Simulation summary

1. amorphous Al2O3 on the (-201) surface of β-Ga2O3, O atom (bonded to 3 Al at 1.80 to 1.82 Å; 5.7 Å into the amorphous Al2O3 from the interface) in a stack: r2SCAN ΔSCF on HSE06 geometries (remark: atoms' shifts narrowly missed their lab check; one small model of the interface; the glass has partly ordered; includes this model's interface dipole) core-level O 1s binding-energy shift (relative to the mean line inside the β-Ga2O3) 0.68 eV
2. aqueous [Ga(C2H6O2)(H2O)4]³⁺, octahedral, singlet, ligand bound by 2 alcohol OH, protonated at coordinated alcohol O ×2; ligand, in any protonation state: ethylene glycol: B3LYP-D4/C-PCM with no outer waters O-H bond length of the most positive H 0.975 Å, zero-point energy 501.1 kJ/mol, coordination number of Ga 6
3. gas-phase dissociation HfCp(NMe2)2 → HfCp(NMe2) + NMe2: r2SCAN-D4//ωB97X-D3(BJ) (remark: not checked against measurements) bond dissociation energy at 0 K 3.91 eV
4. gas-phase reaction GaMe2(OtBu) → GaMe2 + OtBu: ωB97M(2)//PBE0-D3(BJ) (remark: not checked against measurements) bond dissociation enthalpy at 298 K 410.3 kJ/mol
5. Zn(C2H5)2 adsorbate on the bare Ti(0001) surface, not dissociated, surface concentration 0.84E14 cm-2: r2SCAN+rVV10 (remark: the slab's magnetism is unchecked; the slab's magnetism is probably much exaggerated; at best metastable, as a reacted form is lower in r2SCAN+rVV10) deformation energy of the surface 0.83 eV, deformation energy of the adsorbate 1.31 eV, interaction energy of the deformed adsorbate and surface -4.03 eV, nonlocal dispersion term of the adsorption energy -0.46 eV
6. wurtzite Al0.67Sc0.33N(0001) thin-film capacitor with its top and bottom Mo(110) electrodes shorted together, 8 cation planes thick, ordered alloy with zigzag chains of the rarer cation, bcc Mo strained to fit the film, abrupt single-domain model, with 2/3 N added for each outermost cation at its top interface, polarized away from the top interface: PBEsol on r2SCAN+rVV10 geometries (remark: the same calculation in HSE06 missed its lab check; an electrode reconstructed) electron barrier (interface that the polarization points away from) 1.47 eV, electron barrier (interface that the polarization points toward) 1.10 eV, hole barrier (interface that the polarization points away from) 1.26 eV, hole barrier (interface that the polarization points toward) 1.64 eV
7. amorphous InGaZnO_x (In/Ga/Zn molar ratio 2/1/3), O atom (bonded to 1 In, 1 Ga and 2 Zn at 1.90 to 2.19 Å), undefected host, quenched structure no. 2: r2SCAN with semicore states (remark: such values missed their lab check; a learned potential made the glass) quadrupole coupling C_Q of ¹⁷O -3.00 MHz
8. a-Si3N4 with 4.3 F/nm² and 4.3 NH/nm², reaction Ru(tmm)(CO)3 → Ru(tmm)(CO)2* + CO (Ru(tmm)(CO)3 = tricarbonyl(trimethylenemethane)ruthenium), supercell area 1.16 nm², p_gas = 10 Pa: transition-state theory on ωB97M-V//r2SCAN+rVV10 (remark: not checked against measurements; its edge-sharing tetrahedra may be unusually reactive; one patch of a glass that a learned potential made; the slab has a lower form; with estimated vibrations) Arrhenius activation energy of desorption of the gaseous product (250 °C) 0.14 eV, log10 of the rate constant of desorption of the gaseous product in s⁻¹ (250 °C) 11.9
9. scission of surface-bound CH2CO into surface-bound CH2 and CO on Ir(211): harmonic transition-state theory on optB88-vdW//rev-vdW-DF2 (remark: the same calculation in rev-vdW-DF2 missed its lab check on barriers; the saddle is mainly another motion than the bond's breaking) log10 of the forward rate constant in s⁻¹ (200 °C) 12.1, log10 of the forward rate constant in s⁻¹ (300 °C) 12.2, log10 of the forward rate constant in s⁻¹ (400 °C) 12.2, log10 of the backward rate constant in s⁻¹ (300 °C, per site at unit coverages) 0.3, log10 of the reaction probability per collision from the gas (300 °C) 0.0
10. CHC* → C2* + H* on the Si-terminated Mo5Si3(110) surface: r2SCAN+rVV10//rev-vdW-DF2 (remark: the same calculation in rev-vdW-DF2 missed its lab check; the barrier may be far too high, as the path may not begin at the reactant's lowest pose) activation barrier from the adsorbed reactant 1.80 eV
11. loss of Cl⁻ from IrClBr2 on gas-phase electron attachment to leave neutral IrBr2: ωB97M-V//ωB97X-D3(BJ) (remark: not checked against measurements) thermochemical threshold energy at 0 K -1.17 eV
12. the gas-phase dissociative electron attachment e⁻ + ZnH2 → ZnH⁻ + H: r2SCAN-D4//ωB97X-D3(BJ) (remark: not checked against measurements) thermochemical threshold energy at 0 K 2.54 eV